{"compound": "Nb3Au", "space_group": "P4/mmm", "system": "(110) surface, 4.8 Å film", "method": "HSE06", "work function [eV]": 4.25}
{"compound": "ordered In0.5Al0.5P", "space_group": "Pmm2", "system": "neutral interstitial Cu, supercell size: 24 atoms, reference: pure elements", "method": "MACE-MPA-0 (machine-learned potential)", "formation energy [eV]": 1.29}
{"compound": "SnZnCs2Te4", "space_group": "I-42m", "system": "(100) slab, 13.5 Å slab", "method": "PBEsol", "calculated band gap [eV]": 1.08}
{"compound": "HgZnSe2", "space_group": "Cm", "method": "r2SCAN+rVV10", "calculated smallest direct gap [eV]": 0.312}
{"compound": "Mo3Co3Al2", "space_group": "R32", "system": "Sn substituting for Al, 1 in 8", "method": "r²SCAN", "density of states within about 0.4 eV of the Fermi level [states/eV per atom]": 0.870}
{"compound": "Mn2Ga2Sn", "system": "(0001) film, about 15 Å thick (on the ordered crystal's own axes), with Pb for the outermost Ga", "method": "PBEsol+DMFT", "largest lasting moment of a d shell in the paramagnet [μB]": 2.896, "largest instantaneous moment of a d shell [μB]": 3.194}
{"compound": "Sr4SbTe2Cl", "space_group": "I4/mmm", "system": "(100) slab, 9.8 Å slab", "method": "PBEsol+D3(BJ)", "remark": "doubtful: it includes the strain energy of another functional's geometry", "surface energy [J/m2]": 0.61}
{"compound": "Zr2Ge", "system": "(100) slab, t ≈ 8 Å, outermost Ge atoms replaced with Sn", "method": "HSE06", "work function [eV]": 3.94}
{"compound": "CoRuNb", "space_group": "P63/mmc", "method": "MACE-MPA-0 (machine-learned potential)", "volume [Å³/atom]": 14.1}
{"compound": "Mo4Ti", "space_group": "R-3m", "system": "(10-11) slab, 11.0 Å slab", "method": "HSE06", "calculated band gap [eV]": 0.00}
{"compound": "Sc2YN3", "space_group": "P4/nmm", "system": "(100) slab, 9.8 Å slab", "method": "MS-PBEl", "ionization energy [eV]": 2.89}
{"compound": "In6AgAuNi4", "space_group": "P2/m", "system": "neutral missing Ni atom (site 2 of 4), supercell size: 36 atoms, reference: pure elements", "method": "BEEF-vdW", "remark": "doubtful: it includes the strain energy of another functional's geometry", "formation energy [eV]": 0.72}